According to G0W0@r2SCAN, PrLuSe$_{3}$ in Cmcm (r2SCAN+rVV10 optimized structure) (remark: 4f levels left out) has a calculated E$_{g}$^dir of 1.89 eV.